Computed values

| formula | space group | functional | result |
|---|---|---|---|
| tetragonal CaAu₂InAl | P4/nmm, tetragonal | r²SCAN | minimum gold–aluminum bond distance d_min 2.46 Å; minimum gold–indium bond distance d_min 2.83 Å; minimum calcium–gold bond distance d_min 3.35 Å |
| monoclinic SrCoPaO₅ | C2/c, monoclinic | r²SCAN+U | hole mass mh at 15 degrees from [101] 2.8 m₀; hole mass along the b-axis 17 m₀; hole mass mh at 8 degrees from [101̄] 20 m₀ |
| HAsO3 | P21/c | r²SCAN+rVV10 | modulus of the arsenic nuclear quadrupole coupling e²Qq/h 59.5 MHz; As NQR frequency ν_NQR (highest line) 31.0 MHz |
| tetragonal thallium dihydrogen arsenate (TlH₂AsO₄) | I4̄2d, tetragonal | r²SCAN | E_form -1.17 eV atom⁻¹ |
| orthorhombic CsAuNpTe₃ | Cmcm, orthorhombic | r²SCAN+rVV10 | mean Bader basin volume V_Bader of Cs 37.8 Å^3; mean Bader basin volume V_Bader of Au 26.2 Å^3; mean Bader basin volume V_Bader of Np 21.8 Å^3; mean Bader basin volume V_Bader of Te 41.4 Å^3 |
| monoclinic NaTl₃Tc₂O₈ | C2/m, monoclinic | r²SCAN | D(EF) 0.13 per eV per atom |
| orthorhombic BaSr₂PbCl₈ | Pmmm, orthorhombic | r²SCAN+rVV10 shifted to the HSE06 gap | static index of refraction (electronic only) 1.81; high-frequency dielectric constant 3.28; RI at 589 nm 1.85; zero-frequency electronic birefringence Δn(0) 0.007; Δn at 589 nm 0.008; Abbe number (νd) 33 |
| monoclinic manganese(III) sulfate (Mn₂(SO₄)₃) | P2₁/c, monoclinic | r²SCAN+U | band gap pressure coefficient 3.0 meV/GPa; calculated derivative of the band gap with respect to ln V -0.16 eV; calculated hydrostatic deformation potential of the lowest direct gap (dE/d ln V) -1.09 eV; volume scaling exponent of the magnetic moment 0.11; incompressibility K 55.0 GPa |
| orthorhombic GaSiP₃ | Pnma, orthorhombic | r²SCAN | stiffness coefficient c44 55.3 GPa; stiffness coefficient c55 64.3 GPa; stiffness coefficient c66 54.0 GPa |
| tetragonal CaNi₂SiP | I4mm, tetragonal | r²SCAN | wavelength at the reflectance minimum 540 nm; reflectance at the dip 31 % |
| orthorhombic SrLaTiO₄ | Aem2, orthorhombic | r²SCAN+U | E_form -3.42 eV atom⁻¹ |
| monoclinic IrSiS | P2₁/c, monoclinic | r²SCAN | number of electrons in occupied 5d states per Ir atom 7.9; Ir 5d-band center vs. VBM (occupied states) -2.95 eV; number of electrons in occupied 3p states per Si atom 2.5; Si 3p-band center vs. VBM (occupied states) -3.77 eV; number of electrons in occupied 3p states per S atom 4.5; S 3p-band center vs. VBM (occupied states) -4.23 eV |
| orthorhombic In₂TeCl | Pmmn, orthorhombic | r²SCAN+rVV10 | ε2^inter(3 eV) 10; ε2^inter(5 eV) 7.0 |
| monoclinic KUO(PO₄) | C2/c, monoclinic | r²SCAN+U shifted to the HSE06 gap | n(589 nm) nearly ⊥ bc 1.69; index of refraction along b at a wavelength of 589 nm 1.72; refractive index n for 589 nm light polarised at 7° to the c axis 1.81 |
| rhombohedral Hf₂CuGa₃ | R3̄m, rhombohedral | r²SCAN | ⟨ε2^inter⟩ (800–2500 nm) 35 |
| tetragonal ScRhSn₄ | I4/mcm, tetragonal | r²SCAN | Bader partial charge averaged over Sc sites 1.45 e; Bader partial charge averaged over Rh sites -0.88 e; Bader partial charge averaged over Sn sites -0.14 e |